## VMnPd₄ in Pmmm
DFT (r2SCAN) results
cell volume per atom: 14.7 Å³/atom

## SrRh₂GaSn in P4/nmm
DFT (r2SCAN) results
Im ε_inter at ħω = 3 eV: 8.2
Im ε_inter at ħω = 5 eV: 4.2

## Mg₂AuBi in P4/mmm
DFT (r2SCAN) results
hyperbolic bandwidth: 0.00 eV
interband ε2 averaged over 800–2500 nm: 37

## Sc2Cu2Ga in P4/mbm
DFT (r2SCAN) results
CIE 1976 lightness: 76
CIE a*: 2
b*: 0.00
CIELAB chroma: 2

## RaMnPoO₆ in P312
DFT (r2SCAN) results
ab-plane hole mass: 25 m₀
m*h,∥c: 20 m₀

## Sc₄Ru₃Ge in R3̄m
DFT (r2SCAN) results
elastic tensor component C11: 212 GPa
elastic tensor component C12: 112 GPa
elastic tensor component C13: 94.6 GPa
elastic tensor component C33: 227 GPa
elastic tensor component C44: 56.8 GPa
elastic tensor component C14: -12.6 GPa

## Rb₅NpO₆ in C2/m
r2SCAN+SOC results
spin splitting of the valence band: 0.00 meV
linear spin-splitting coefficient for holes: 0.00 eV Å
conduction-band spin splitting: 0.00 meV
conduction-band spin-splitting coefficient α: 0.00 eV Å

## C5H3NO3S in Pna21
r2SCAN+rVV10 shifted to the HSE06 gap results
static refractive index n(0): 1.91
electronic contribution to the dielectric constant: 3.64
refractive index n (λ = 589 nm): 2.00
birefringence Δn at long wavelengths: 0.397
589 nm birefringence: 0.512
Abbe's number: 11